DFT results

Within rev-vdW-DF2, CTe$_{2}$Ti$_{2}$ [I4/mmm, tetragonal] is found to have a DOS near E$_{F}$ (about ±0.2 eV) of 0.793 states/eV per atom.
Within r²SCAN, Zn2SSe [P3m1] (-0.8% biaxial strain in the (0001) plane) is found to have a V/N of 21 Å^3/atom.
Within GGA-PBEsol, an ultrathin sheet of HfSrTe$_{6}$ (biaxial strain ε$_{∥}$ = +4%) (remark: doubtful) is found to have a longest center-to-vertex distance in the Te coordination polyhedron of 3.746 Å.
Within PBE+D3, γ-GaSe [R3m] (+1% biaxial strain in the (0001) plane) is found to have a hole eff. mass (directional harmonic avg.) of 0.173 mₑ, an E(ε) − E(0) of 1.562 meV/atom and a ⟨σ$_{∥}$⟩ (tension positive) of 1.029 GPa. In experiments on GaSe (phase not stated), the hole mass is 0.5 m_e (density-of-states, approximate value, p-type, Hall constant).